First-principles data

We ran PBEsol on AlCsSe2 (C2/c, No. 15) and found that its me* is 0.26 m_0.

When a sulfur substitutional on chlorine in AgScFr2Cl6 (I4/mmm, No. 139) (1 of 18 replaced) is calculated with r2SCAN, the ΔE_sub is 3.01 eV.